cubic Y2O3, substitutional Ge impurity at the Y site adjacent to a substitutional N impurity at the O site (Ge_Y–N_O), charge +3, spin 1/2, on the Y site with 6 O at a mean 2.28 Å, about C1 symmetry, nucleus: Y with 6 O at 2.18 to 2.42 Å, 3.3 Å from the atom with the most spin | HSE06 (remark: the isotropic part lacks core polarization) | isotropic ⁸⁹Y hyperfine coupling a: -6.29 MHz | axial ⁸⁹Y hyperfine coupling b (A∥ = a + 2b): -1.13 MHz